formula  symmetry  system  functional  remark  isotropic ¹⁷⁷Hf hyperfine coupling a [MHz]  axial ¹⁷⁷Hf hyperfine coupling b (A∥ = a + 2b) [MHz]
orthorhombic HfO2  Pca21  N_O–Ti_Hf center, charge 0, spin 1/2, on the O site with 3 Hf at a mean 2.10 Å, about C1 symmetry, nucleus: Hf with 6 O at 2.02 to 2.26 Å and 1 N at 2.26 Å, 2.26 Å from the atom with the most spin  PBEsol on HSE06 geometries  hardly checked against measurements for such a metal; this charge is never the stable one; the electron may be partly the host's own; the isotropic part lacks core polarization  -12.4  -0.38